According to harmonic transition-state theory on rev-vdW-DF2, the reaction NiCp(NO)* → Ni(cyclo[CCHCHCHCH])(NO)* + H* on Al/Ni-terminated NiAl(110) precovered with 4.3 C2H5 per nm² (slab cell with a surface area of 0.94 nm²) (remark: this method missed its lab check on clean surfaces' barriers; the barrier may be too high, as the path starts above the reactants' lowest state; the layer rearranges into a higher form than its reference, and a lower one may exist; may be too fast, as any rise to the separated fragments isn't counted) has a log10 of the reactive sticking probability at 300 °C, assuming no blocking by the layer of -5.1. According to optB88-vdW//rev-vdW-DF2, the reaction Rh(EtCp)(cod)* → Rh(cod)* + (EtCp)* on Rh(111) precovered with 5.7 NH per nm² (1.57 nm² cell, cod: 1,5-cyclooctadiene) (remark: the same calculation in rev-vdW-DF2 missed its lab check on clean surfaces' barriers; any barrier to entering the layer is left out; the saddle is mainly another motion than the bond's breaking) has an apparent activation barrier, referenced to the gas-phase reactant of 0.08 eV. At the ωB97M-V//ωB97X-D3(BJ) level, gaseous Ni(SiH3)(dmap) (dmap: 1-dimethylamino-2-propoxide) (remark: the singlet is spin-contaminated, so the true gap may be twice this) shows a S–T gap (E_singlet − E_triplet) of 33.6 kJ mol⁻¹. According to r2SCAN on HSE06 geometries, an oxygen–titanium defect pair (O_i–Ti_Hf) in monoclinic HfO2 (charge -1, spin 1/2, about C1 symmetry, nucleus: O with 3 Hf at 2.05 to 2.10 Å, 4.43 Å from the atom with the most spin) (remark: this charge is never the stable one; the sign means little, as η is near 1) has a CQ(¹⁷O) of -0.70 MHz. At the optB88-vdW//rev-vdW-DF2 level, the reaction Al(CH3)* → Al* + CH3* on Al-terminated Al3Ta(110) precovered with 9.3 C per nm² (slab cell with a surface area of 1.4 nm²) (remark: the same calculation in rev-vdW-DF2 missed its lab check on clean surfaces' barriers; the layer has a lower arrangement that the search missed; the surface itself rearranges; counts from the reactant's rearranged layer; the top may be too high, as its layer is in a higher form than the reactant's; the search may have missed a lower arrangement of the layer; may include a further rebuilding of the surface; it binds differently on the clean surface) shows a ΔETS relative to the clean surface (gas-phase reference for both) of -1.24 eV. According to r²SCAN, an added O atom (bonded to 5 Ti at 2.12 to 2.29 Å; in the electrode's outer plane) at O on N's site (in the electrode's outer plane) in a stack of TiN(001)/a-SiO2/TiN(001) stack with 1.7 extra O atoms per nm² (remark: one small model of the interface) has a ground-state atoms-in-molecules (AIM) charge on O of -1.40 e. According to binary-encounter-Bethe (BEB) theory on G0W0 levels//ωB97X-D3(BJ), gaseous PtCl4 (name: platinum tetrachloride) (remark: not checked against measurements) has a maximum total EI cross section of 19.5 Å² and an electron kinetic energy at the ionisation cross-section peak (E_peak) of 71 eV. At the PBEsol ΔSCF on r2SCAN+rVV10 geometries level, a surface In atom (bonded to 3 As, and to N of the adsorbate; 0.4 Å below the adsorbate-free surface's top heavy atom) beside intact adsorbed SiMe3(NMe2) on bare In0.5Ga0.5As(110) (coverage 0.69 per nm²) (remark: its lab check passed, but had no case like this; the alloy is an ordered stand-in; its calibration, in a metal, may not carry over) shows an In 3d5/2 core ionization energy (relative to the vacuum level of the surface with no adsorbate, calibrated using one experimental peak) of 449.01 eV. According to r²SCAN, wurtzite GaN co-doped with Be (16.7% of cation sites) and Ge (16.7% of cation sites) (no applied stress, one SQS realization with cell contents Ga32Be8Ge8N48, uniformly poled (one domain)) (remark: the same calculation in r2SCAN+rVV10 missed its lab check) has a piezoelectric modulus d33 of 1.7 pm/V, a piezoelectric modulus d31 of -0.9 pm/V, a piezoelectric modulus d15 of -1.7 pm/V and a thin-film piezoelectric coefficient d33,f along c, substrate-clamped of 1.34 pm/V. At the r2SCAN+rVV10 on rev-vdW-DF2 geometries level, an ordered monolayer of the phosphonic acid C10H6F17O3P (R-PO(OH)2 → RPO3H* + ½ H2, R = 1H,1H,2H,2H-perfluorodecyl) on clean Ti(0001) single-crystal surface (coverage 3.37 molecules nm⁻², 1 per surface cell) (remark: not checked against measurements; r2SCAN+rVV10's magnetism here may be an artefact; a packing with broken molecules is lower, so the layer may not last; without spin, though the layer may be magnetic) shows a per-molecule reaction energy ΔEr (from the uncoated surface and gaseous reactant, ΔEr < 0 favorable) of -5.24 eV. At the r2SCAN ΔSCF level, an N atom (bonded to 3 Ti at 2.13 to 2.16 Å and 2 Zr at 2.17 to 2.28 Å; 2.9 Å from the defect's centre; 1.3 Å outside the electrode's outer plane that the polarization points towards) at F on O's site (1.1 Å outside the electrode's outer plane that the polarization points towards) in a stack of orthorhombic Hf0.5Zr0.5O2 thin film between (111)-oriented TiN electrodes (remark: atoms' shifts narrowly missed their lab check; one small model of the interface; includes a wider rearrangement of the stack; atoms move off their sites; the stack's own moments are left out) shows a N 1s core-electron binding energy (CEBE) from the Fermi level, with one-line calibration to experiment of 396.85 eV and a N 1s BE shift vs. the mean BE inside the defect-free electrode of -0.21 eV. According to r2SCAN-D4/SMD//B3LYP-D4, the splitting in aqueous solution, by the F⁻ anion with the NH4⁺ cation, of the Si–N bond in the Si(NHSiH3)2(OH)-NHSiH3 cluster used to model silicon nitride (associative reaction path, 1 M etchant as a preformed complex, 3 added explicit waters) (remark: this method missed its lab check) has a relative Gibbs energy of TS1 (Si-F formation, 25 °C, separated reactants taken as zero) of 42.6 kJ mol⁻¹, a Gibbs free energy of the first intermediate (adduct) relative to the separated reactants at 25 °C of 26.6 kJ mol⁻¹, a ΔG(separated reactants → TS2) at 25 °C (H transfer) of 34.9 kJ mol⁻¹, a Gibbs energy ΔG of the 2nd intermediate (addition complex) relative to the infinitely separated reactants at 25 °C of 19.6 kJ mol⁻¹ and a TS3 free energy vs. free reactants (Si-N bond rupture, 25 °C) of 20.1 kJ mol⁻¹. At the GGA-PBEsol level, diffusion of the Si self-interstitial along the coincidence interface of tetragonal MoSi2(110) with N-terminated WC-type TaN(0001) (matched at 4:9 surface cells, rotated by 0.1°, TaN strained by 2.8% and 2.5%) (remark: the same calculation in r2SCAN missed its lab check; an idealized interface) shows a migration barrier in the easiest direction minus the bulk's, plus the segregation energy of -5.21 eV. According to RPBE-D3//r2SCAN+rVV10, SiH3(NMe2) adsorbed on α-cristobalite SiO2(101) with 4.9 OCH3 per nm² (coverage 0.61 per nm², reacted: split into SiH3 (on O) and C3H9N (with CH3 from the surface, unbound), 1 Si-N bond opened) (remark: not checked against measurements; other products may be lower) has a reactive adsorption energy relative to the gas-phase molecule (negative = exothermic) of -1.50 eV. According to RPBE on r2SCAN geometries, a substitutional yttrium impurity at the platinum site in Al2Pt (space group Fm-3m) (remark: not checked against measurements) has a solution energy of Y relative to bulk Y and bulk Pt of 3.29 eV. According to LAK on r2SCAN geometries, an O atom (bonded to 3 Ga at 1.83 to 1.95 Å) in In-Ga-O in the amorphous phase (In:Ga at. ratio 1:5) (pristine structure from quench run 5) (remark: such values missed their lab check; a learned potential made the glass) has a NQCC C_Q for ¹⁷O of 4.54 MHz.